Calculated properties

## an isolated pair of neutral Zn atoms, lowest electronic state found, spin-unrestricted
scalar-relativistic r2SCAN results
⟨S²⟩ at 1.2 Å: 2.01
⟨S²⟩ at 1.3 Å: 2.01
⟨S²⟩ at 1.4 Å: 2.01
⟨S²⟩ at 1.5 Å: 0.00
⟨S²⟩ at 1.6 Å: 0.00
⟨S²⟩ at 1.8 Å: 0.00

## gas-phase reaction GaMe3(NH3) → GaMe3 + NH3
a collision-limit estimate on ωB97M(2)//PBE0-D3(BJ) results
remark: not checked against measurements
log10 k_∞ (s⁻¹), upper bound, 200 °C: 10.0
log10 k_∞ (s⁻¹), upper bound, 300 °C: 11.2
log10 k_∞ (s⁻¹), upper bound, 400 °C: 12.0

## a-In-Zn-O (cation ratio In:Zn = 2:1), O atom (bonded to 1 In and 3 Zn; 3.55 Å from the defect) at interstitial H (charge +1; as a hydroxyl; nearest metals Zn at 2.4 Å, In at 2.7 Å, In at 2.7 Å, Zn at 2.8 Å and In at 2.9 Å)
HSE06 on r2SCAN geometries results
remark: such values missed their lab check; a learned potential made the glass; includes a lasting rearrangement of the glass
electric quadrupole coupling constant C_Q of the O-17 nucleus: 2.06 MHz

## amorphous In-Ga-Zn oxide (In:Ga:Zn = 4:1:1), In atom (bonded to 5 O at 2.09 to 2.24 Å), defect-free, quenched sample 4
HSE06 on r2SCAN geometries results
remark: such values missed their lab check, which had only other elements; a learned potential made the glass
¹¹⁵In nuclear quadrupole coupling constant (C_Q): 192 MHz

## substitutional Mg at a top-layer Al site of the Al/Rh-terminated RhAl(110) surface
rev-vdW-DF2 results
height of the magnesium atom over the uppermost atoms of the pristine surface: 0.27 Å
Δr(Mg) relative to the lattice site: 0.27 Å
Mg–Rh NN distance: 2.70 Å
Mg–Al NN distance: 3.01 Å
Bader effective charge of Mg: 1.42 e
largest host-lattice atomic displacement u_max: 0.08 Å

## 2H-molybdenum disulphide (P63/mmc, No. 194), complex of a S-site vacancy and a S-site vacancy (V_S–V_S), 2H polytype, at the measured lattice, charge 0, atom: Mo with 4 S at 2.39 Å and 2 Mo at 2.85 Å, 2.3 Å from the defect
r2SCAN ΔSCF results
remark: such values missed their lab check, which had only other elements
binding-energy shift of the Mo 3d photoemission peak from its position in the defect-free material: -0.15 eV
Mo 3d initial-state CLS vs. defect-free bulk: -0.03 eV
ΔE_B(Mo 3d) due to final-state effects (vs. the pristine host): -0.12 eV

## β-silicon nitride, Sb dopant on a N site (Sb_N), charge -1, spin 1/2, on the N site with 3 Si at a mean 1.74 Å, about Cs symmetry, nucleus: N with 3 Si at 1.76 to 1.77 Å, 2.36 Å from the atom with the most spin
r2SCAN on HSE06 geometries results
remark: this charge is never the stable one
quadrupolar coupling constant C_Q for nitrogen-14: -1.46 MHz
spin-up minus spin-down electron count in the atom's Voronoi cell: 0.041 electrons

## ZrSiO4 (I41/amd), Al on Zr's site
HSE06 results
remark: the host's gap may be too narrow; not checked against measurements
(-/+) CTL above the VBM: 1.03 eV
(-/+) CTL below the CBM: 5.42 eV

## surface step TiF4* + H* → TiF3* + HF* on γ-TiAl(110) terminated by Al
rev-vdW-DF2 results
Ti-F separation at the saddle point for the dissociating bond: 3.66 Å
r(F···H) of the newly forming bond in the transition structure: 1.07 Å
magnitude of the imaginary vibrational wavenumber at the saddle point, slab kept rigid: 173 cm-1
Bader charge on the adsorbate in the transition state (net): -1.85 e
ZPE correction to the forward barrier: -0.06 eV

## amorphous oxide with a metal composition of In:Ga:Zn = 5:1:6, In atom (bonded to 6 O; 3.98 Å from the defect) at an O vacancy (charge 0; the missing O was bonded to 2 In and 2 Zn; nearest metals Zn at 2.1 Å, In at 2.3 Å, Zn at 2.3 Å, In at 2.5 Å and Zn at 2.9 Å)
LAK on r2SCAN geometries results
remark: such values missed their lab check, which had only other elements; a learned potential made the glass; it may ionize in a larger cell; the sign means little, as η is near 1
¹¹⁵In nuclear quadrupole coupling constant (C_Q): -131 MHz

## bare W(110) surface, MoCl5 adsorbed on a full inhibitor layer of butylphosphonic acid (bound by BuPO3H2 → PC4H10O3* + ½ H2; 5.4 per nm²), cell footprint 1.48 nm², gas pressure set to 10 Pa
transition-state theory on optB88-vdW//r2SCAN+rVV10 results
remark: not checked against measurements; each molecule is taken to wait as the bound ion; the adsorbed precursor is ionized, so this holds only at about one per cell; with estimated vibrations
common logarithm of the fraction of sites occupied by the intact molecule at equilibrium at 400 °C, disregarding reactions: -0.1

## charge-compensated wurtzite GaN with 2.08% of the cation sites and 2.08% of the N sites vacant, σ = 0, Ga47N47 supercell
LDA results
remark: the same calculation in HSE06 missed its lab check
computed band gap (counting any defect levels): 0.59 eV

## 4H-SiC (P63mc) with As on 6.25% of the C sites (3.0×10²¹ cm⁻³), periodic array of neutral dopants, site beside 4 Si (hexagonal), at the undoped r2SCAN lattice, site symmetry 3m, no spin-orbit coupling
r²SCAN results
remark: not checked against measurements; another form is close in energy, and other methods may prefer it; its carriers are neither clearly free nor bound; the conduction band edge is ill-defined
energy of the lowest split conduction-band-edge level in the doped crystal relative to the undoped edge: -1.530 eV
lowest-sublevel spectral weight of the split conduction band minimum (CBM): 14 %
ΔE of the second-lowest split CBM level (doped minus undoped): -0.219 eV
unfolding weight of the second CBM sublevel in order of increasing energy: 14 %
dopant-induced energy shift of the third-lowest level arising from conduction-band-edge splitting: 0.024 eV
spectral weight of the third-lowest level into which the conduction band edge splits: 45 %

## 4H-SiC(0001), with one OH on each top Si atom, etch step (*C)3Si(OH) + HCl(g) → (*C)2SiCl(OH) + *CH (HCl breaking the Si-C back bond), 0.98 nm² cell
HSE06-D3(BJ)//r2SCAN+rVV10 with a ωB97M-V cluster correction results
remark: not checked against measurements; on the hexagonally stacked one of this polytype's two terraces
adsorption energy E_ads before reaction (negative = exothermic): -0.31 eV
ΔE (separated reactants → product): 2.83 eV

## Ga–O bond scission in GaF2(H2O)-OGa(OH)2(H2O), a molecular model of Ga2O3, via acidic hydrolysis with H3O⁺ in water, 3 additional explicit water molecules, 1 M etchant, hydrolysis
B3LYP-D4/C-PCM results
remark: this method missed its lab check; the metal has fewer neighbors than in many solids, so may react far more easily than its film; the metal may hold too few waters; ωB97M-V's barriers on metals are below measured ones; forms with a further bridge, which can be much lower, were left out
Gibbs free energy increase at 25 °C between the two points that define the ωB97M-V barrier: 33.1 kJ/mol

## rutile SnO2 (P42/mnm), Al on Sn's site next to Ta on Sn's site, charge 0
r²SCAN results
O Bader charge averaged over 2 atoms located 1.3 Å from the center of the defect: -1.30 e
O Bader charge averaged over 2 atoms located 2.4 Å from the center of the defect: -1.36 e
O Bader charge averaged over 2 atoms located 2.6 Å from the center of the defect: -1.27 e
O Bader charge averaged over 2 atoms located 3.3 Å from the center of the defect: -1.38 e
O Bader charge averaged over 2 atoms located 3.4 Å from the center of the defect: -1.28 e
O Bader charge averaged over 2 atoms located 4.0 Å from the center of the defect: -1.29 e